{"formula": "Sn2PtS3Se3", "sg": "P3m1", "case": "at 1.5 GPa", "xc": "HSE06+D3", "a [angstrom]": 3.673, "c-axis length [angstrom]": 16.90, "density [g/cm3]": 6.439, "mean NN distance [angstrom]": 2.540, "distance from platinum to the closest atom in its first coordination shell [angstrom]": 2.413, "longest Pt bond length in the first coordination shell [angstrom]": 2.474}
{"formula": "Ga2GeN", "sg": "P63/mmc", "case": "at 12 GPa", "xc": "r2SCAN", "a [angstrom]": 3.069, "c-axis length [angstrom]": 12.43, "density [g/cm3]": 7.404, "mean NN distance [angstrom]": 2.253, "distance from nitrogen to the closest atom in its first coordination shell [angstrom]": 2.134, "longest N bond length in the first coordination shell [angstrom]": 2.134}